First-principles data

Within r2SCAN on HSE06 geometries, F replacing O adjacent to an O-site vacancy in rutile germanium dioxide (P42/mnm) (charge 0, spin 1/2, about C2v symmetry, nucleus: O with 3 Ge at 1.87 to 1.92 Å, 4.44 Å from the atom with the most spin, mean of 2 alike) (remark: in a test radical the isotropic part was over 25% off the all-electron value) is found to have a ¹⁷O hyperfine coupling (A_xx + A_yy + A_zz)/3 of -4.43 MHz and an A_dip(¹⁷O) (A∥ = A_iso + 2A_dip) of -0.58 MHz.
the gas-phase reaction of Hf(N(CH3)2)4 with CH3 to form Hf(CH3NCH2)(N(CH3)2)3 and CH4 was studied in transition-state theory with Eckart tunneling on PW6B95-D3(BJ)//ωB97X-D3(BJ) (remark: not checked against measurements), where its log₁₀[k_∞(100 °C)/(cm³ molec⁻¹ s⁻¹)] equals -15.4, its log₁₀[k_∞(200 °C)/(cm³ molec⁻¹ s⁻¹)] equals -14.9, its log₁₀[k_∞(300 °C)/(cm³ molec⁻¹ s⁻¹)] equals -14.5 and its log₁₀[k_∞(400 °C)/(cm³ molec⁻¹ s⁻¹)] equals -14.2.